Calculated properties

180° domain boundary on (31-40) in wurtzite AlN, IDB* inversion domain boundary, kinks every 3½ unit cells, wall step by motion of these kinks | DFT (r2SCAN) (remark: not checked against measurements) | domain wall energy: 272.1 mJ/m² | ΔE‡ for a one-step displacement of the whole domain wall, per wall area: 147.5 mJ/m² | change in polarization across the domain wall: 269.3 μC/cm²
180° ferroelectric domain wall parallel to (010) in the polar orthorhombic (Pca2_1) phase of Hf<sub>0.958</sub>Si<sub>0.042</sub>O<sub>2</sub>, tetragonal pattern uninterrupted at the wall, in-register polar layers, 216-site random-alloy model, one configuration only | HSE06 on r2SCAN+rVV10 geometries (remark: not checked against measurements; the walls aren't all flat) | domain wall energy: 104 mJ/m² | mean barrier for the wall to move one step, held flat (with oxygen staying in its cation tetrahedron): 102 mJ/m²
180° domain boundary on (31-40) in wurtzite CuBr, IDB* inversion domain boundary, kinks every 3½ unit cells, wall step by motion of these kinks, biaxial strain of -3% normal to the c axis | HSE06 on r2SCAN+rVV10 geometries (remark: not checked against measurements; the cell's two walls may interact) | domain wall energy: 215.7 mJ/m²
180° ferroelectric domain wall parallel to (010) in the polar orthorhombic (Pca2_1) phase of HfO<sub>2</sub>, with the tetragonal pattern reversed and the polar layers in register, which is locally Pbca, strained across the polar axis by 0% along a and -1.5% along b | HSE06 on r2SCAN+rVV10 geometries (remark: not checked against measurements) | domain wall energy: -34.5 mJ/m² | collective domain-wall motion barrier (one step, O crossing the cation plane): 250.3 mJ/m²
180° ferroelectric domain wall parallel to (100) in the polar orthorhombic (Pca2_1) phase of ZrO<sub>2</sub>, with the tetragonal pattern reversed and the polar layers in register, at +1% biaxial strain across the polar axis | DFT-PBEsol (remark: not checked against measurements) | domain wall energy: 269.1 mJ/m² | collective domain-wall motion barrier (one step, O crossing the cation plane): 22.1 mJ/m² | ΔP across the wall, with O crossing the cation plane: 135.2 μC/cm²
the 180° domain wall on (100) in polar orthorhombic (Pca21) Hf0.5Zr0.5O2, with the tetragonal pattern kept and the polar layers in register, cations ordered in planes that alternate along c, at +1% biaxial strain across the polar axis | LDA on r2SCAN+rVV10 geometries (remark: not checked against measurements; the cell's two walls differ) | domain wall energy: 230.6 mJ/m² | DW motion barrier for a uniform one-step displacement of the whole wall, O confined to its cation tetrahedron: 121.3 mJ/m²
the 180° domain wall on (31-40) in wurtzite ZnO, an IDB* with a kink every 3½ cells, whose step moves those kinks, at +1% biaxial strain across the polar axis | HSE06 on r2SCAN+rVV10 geometries (remark: not checked against measurements) | domain wall energy: 150.8 mJ/m² | ΔE‡ for a one-step displacement of the whole domain wall, per wall area: 56.0 mJ/m²
180° ferroelectric domain wall parallel to (010) in the polar orthorhombic (Pca2_1) phase of Hf<sub>0.875</sub>Ce<sub>0.125</sub>O<sub>2</sub>, tetragonal pattern uninterrupted at the wall, in-register polar layers, 216-site random-alloy model, one configuration only | r2SCAN+rVV10 (remark: not checked against measurements) | domain wall energy: 316 mJ/m² | mean barrier for the wall to move one step, held flat (with oxygen staying in its cation tetrahedron): 35 mJ/m²
180° domain boundary on (31-40) in wurtzite MgTe, IDB* inversion domain boundary, kinks every 3½ unit cells, wall step by motion of these kinks, biaxial strain of +3% normal to the c axis | LDA on r2SCAN+rVV10 geometries (remark: not checked against measurements) | domain wall energy: 58.9 mJ/m² | ΔE‡ for a one-step displacement of the whole domain wall, per wall area: 29.6 mJ/m²
180° domain boundary on (10-10) in wurtzite Al<sub>0.926</sub>Ca<sub>0.037</sub>Si<sub>0.037</sub>N, zigzag inversion domain wall IDB*, one random distribution of the alloying elements, 216 sites in the model | r2SCAN on r2SCAN+rVV10 geometries (remark: not checked against measurements) | domain wall energy: 221 mJ/m² | mean energy barrier for one-step propagation of a planar domain wall: 541 mJ/m²
180° domain boundary on (21-30) in wurtzite ZnS, IDB* inversion domain boundary, kinks every 2½ unit cells, wall step by motion of these kinks | LDA on r2SCAN+rVV10 geometries (remark: not checked against measurements) | domain wall energy: 204.7 mJ/m² | ΔE‡ for a one-step displacement of the whole domain wall, per wall area: 98.6 mJ/m²
the 180° domain wall on (11-20) in wurtzite Al0.833Ga0.167N, the armchair inversion boundary, one random arrangement of 240 sites | r2SCAN+rVV10 (remark: not checked against measurements) | domain wall energy: 316 mJ/m² | mean energy barrier for one-step propagation of a planar domain wall: 321 mJ/m²
the 180° domain wall on (10-10) in wurtzite Al0.926Ca0.037Hf0.037N, the zigzag inversion boundary IDB*, one random arrangement of 216 sites | PBEsol on r2SCAN+rVV10 geometries (remark: not checked against measurements) | domain wall energy: 209 mJ/m² | mean energy barrier for one-step propagation of a planar domain wall: 446 mJ/m²
180° domain boundary on (11-20) in wurtzite MgS, a-plane (armchair) inversion domain boundary, -3% basal-plane biaxial strain | r2SCAN+rVV10 (remark: not checked against measurements) | domain wall energy: 137.1 mJ/m² | ΔE‡ for a one-step displacement of the whole domain wall, per wall area: 145.5 mJ/m² | critical electric field for barrier-free rigid-wall translation at 0 K: 25 MV/cm | change in polarization across the domain wall: 123.0 μC/cm²
the 180° domain wall on (11-20) in wurtzite AlP, the armchair inversion boundary, at -3% biaxial strain across the polar axis | DFT-PBEsol (remark: not checked against measurements) | domain wall energy: 283.3 mJ/m² | ΔE‡ for a one-step displacement of the whole domain wall, per wall area: 273.5 mJ/m² | change in polarization across the domain wall: 197.8 μC/cm²
180° domain boundary on (31-40) in wurtzite GaN, IDB* inversion domain boundary, kinks every 3½ unit cells, wall step by motion of these kinks, biaxial strain of -4% normal to the c axis | DFT (r2SCAN) (remark: not checked against measurements) | domain wall energy: 446.8 mJ/m² | ΔE‡ for a one-step displacement of the whole domain wall, per wall area: 215.3 mJ/m² | change in polarization across the domain wall: 302.3 μC/cm²
180° domain boundary on (10-10) in wurtzite Al<sub>0.750</sub>Ga<sub>0.250</sub>N, zigzag inversion domain wall IDB*, one random distribution of the alloying elements, 216 sites in the model | HSE06 on r2SCAN+rVV10 geometries (remark: not checked against measurements) | domain wall energy: 270 mJ/m² | mean energy barrier for one-step propagation of a planar domain wall: 560 mJ/m²
180° domain boundary on (10-10) in wurtzite MgSe, zigzag IDB*, +3% biaxial strain in the c-plane | r2SCAN+rVV10 (remark: not checked against measurements) | domain wall energy: 61 mJ/m² | ΔE‡ for a one-step displacement of the whole domain wall, per wall area: 123.0 mJ/m² | critical electric field for barrier-free rigid-wall translation at 0 K: 15 MV/cm | change in polarization across the domain wall: 89.6 μC/cm²
180° ferroelectric domain wall parallel to (010) in the polar orthorhombic (Pca2_1) phase of Hf<sub>0.875</sub>Ce<sub>0.125</sub>O<sub>2</sub>, inverted tetragonal order, polar layers lined up across the wall, wall region of Pbca type, single disorder realization, 168 sites | HSE06 on r2SCAN+rVV10 geometries (remark: not checked against measurements) | domain wall energy: -12 mJ/m² | mean barrier for the wall to move one step, held flat (with oxygen crossing the cation plane): 314 mJ/m²
180° domain boundary on (10-10) in wurtzite Ga<sub>0.935</sub>Sc<sub>0.065</sub>N, zigzag inversion domain wall IDB*, one random distribution of the alloying elements, 216 sites in the model | PBEsol on r2SCAN+rVV10 geometries (remark: not checked against measurements) | domain wall energy: 286 mJ/m² | mean energy barrier for one-step propagation of a planar domain wall: 502 mJ/m²
the 180° domain wall on (10-10) in wurtzite GaP, the zigzag inversion boundary IDB*, at -3% biaxial strain across the polar axis | DFT-PBEsol (remark: not checked against measurements; sensitive to the k-mesh) | domain wall energy: 282.2 mJ/m²
180° ferroelectric domain wall parallel to (010) in the polar orthorhombic (Pca2_1) phase of Hf<sub>0.375</sub>Zr<sub>0.625</sub>O<sub>2</sub>, inverted tetragonal order, polar layers lined up across the wall, wall region of Pbca type, single disorder realization, 168 sites | PBEsol on r2SCAN+rVV10 geometries (remark: not checked against measurements) | domain wall energy: -19 mJ/m² | mean barrier for the wall to move one step, held flat (with oxygen staying in its cation tetrahedron): 521 mJ/m²
180° domain boundary on (10-10) in wurtzite Ga<sub>0.583</sub>Y<sub>0.417</sub>N, zigzag inversion domain wall IDB*, one random distribution of the alloying elements, 216 sites in the model | PBEsol on r2SCAN+rVV10 geometries (remark: not checked against measurements; the walls aren't all flat) | domain wall energy: 136 mJ/m² | mean energy barrier for one-step propagation of a planar domain wall: 198 mJ/m²
180° domain boundary on (21-30) in wurtzite Al<sub>0.667</sub>Sc<sub>0.333</sub>N, an IDB* broken by a kink at every 2.5 cells, which steps forward by shifting these kinks along, for one random draw of 216 sites with no configurational averaging | r2SCAN+rVV10 (remark: not checked against measurements) | domain wall energy: 214 mJ/m²